DFT results

We ran PBE+D3 on AlB$_{3}$N$_{4}$ [Imm2, No. 44] (at 6 GPa) (remark: doubtful) and found that its hole effective mass (harmonic mean over directions) is 1.201 m₀.
We ran r2SCAN on In$_{3}$PAsSb [P3m1, No. 156] (remark: doubtful: it includes the strain energy of another functional's geometry) and found that its E$_{f}$ is -0.30 eV atom⁻¹.
Measurements on CdSe (P63mc) find a = 6.05 Å and a density of 5.67 g/cm³ (hexagonal). We ran PBEsol on wurtzite cadmium selenide [P6$_{3}$mc, No. 186] and found that its cell length a is 4.308 Å, its unit-cell parameter c is 7.030 Å, its crystal density is 5.624 g/cm^3 and its ⟨d$_{NN}$⟩ is 2.636 Å.
When Mn3CdZn2 [Cmmm] is calculated with PBEsol, the crystal density is 8.095 g/cm^3, the ⟨d$_{NN}$⟩ is 2.631 Å, the cell length a is 3.892 Å and the length of lattice vector b is 11.62 Å.
When TaP (tantalum phosphide) [P6$_{3}$/mmc, No. 194] is calculated with MACE-MPA-0 (machine-learned potential), the mean atomic volume is 15.3 A^3/atom.
We ran PBE on Ta$_{3}$HfSi$_{2}$Ge$_{2}$ [Pm, No. 6] and found that its crystal density is 11.60 g/cm^3, its ⟨d$_{NN}$⟩ is 2.588 Å, its cell length a is 5.084 Å, its length of lattice vector b is 3.960 Å, its unit-cell parameter c is 6.560 Å and its cell angle beta (conventional cell) is 90.68 degrees.
When B2 MgLa ((110) in-plane biaxial strain of +1%) is calculated with PBEsol, the electronic density of states near the Fermi level (within about 0.2 eV) is 1.002 states/eV per atom, the ⟨v$_{F}$⟩ is 3.633 10⁵ m/s, the ΔE vs. the undeformed cell is 1.742 meV atom⁻¹ and the average in-plane stress (σ$_{xx}$ + σ$_{yy}$)/2 (tensile > 0) is 0.834 GPa.
We ran PBEsol on Hg2SSe [P3m1] and found that its mean atomic volume is 27.3 A^3/atom.